| Compound | Space group | System | Theory | Remark | Result |
|---|---|---|---|---|---|
| Hf2Se4TaTe2 | C2/m, #12 | applied [010]–[001] shear of +1.5% | HSE06+D3(BJ) | - | calculated band gap E_g 0.00 eV |
| HfPtS6Zr | Cm, #8 | - | rVV10 | - | isotropic shear modulus μ (Hill approximation) 21.81 GPa; modulus of elasticity (Hill average) 55.07 GPa; Voigt-Reuss-Hill Poisson ratio ν_VRH 0.262 |
| Fe8MnNi3 | Pmmm, #47 | - | HSE06 hybrid DFT | doubtful | cell volume per atom 12.5 Å³/atom |
| V6WFe | Amm2 | - | GGA-PBEsol | - | near-Fermi-level density of states (DOS, window half-width ≈ 0.2 eV) 1.073 states/eV per atom; isotropic shear modulus μ (Hill approximation) 57.01 GPa; modulus of elasticity (Hill average) 157.8 GPa; Voigt-Reuss-Hill Poisson ratio ν_VRH 0.384; polycrystalline longitudinal sound velocity 5.852 km s⁻¹; speed of sound (shear waves, polycrystal) 2.541 km s⁻¹ |
| BeHg2Se5Zn2 | R3m, #160 | - | r2SCAN meta-GGA | - | bulk elastic modulus 59 GPa |
| I4InO12Rb | C2, #5 | - | HSE06 hybrid DFT | - | cell volume per atom 18.2 Å³/atom |
| Au3Cu | Pmmn | +1.6% biaxial strain in the (001) plane | EAM (force field) | - | strain energy E_s 3.199 meV atom⁻¹; average of the two in-plane principal stresses (tension taken as positive) 2.153 GPa |
| KRbS5 | Cm, #8 | - | MACE-MPA-0 (machine-learned potential) | - | bulk elastic modulus 9 GPa |